Computed values

- zircon (ZrSiO4), Y_{Zr}–Y_{Zr}, charge -1, spin 1/2, about Cs symmetry, nucleus: Y with 8 O at 2.17 to 2.39 Å, part of the defect, 2.34 Å from the atom with the most spin: r2SCAN on HSE06 geometries net spin on the atom (in its Voronoi cell) -0.005 electrons